Q: What does vdW-DF2 give for MeCHO adsorbed on W(110), with half a layer of O in threefold hollows (2×1) (coverage 0.88 × 10¹⁴ cm⁻², molecular state)?
A: The min. d(O–W), adsorbate O to surface W is 2.11 angstrom.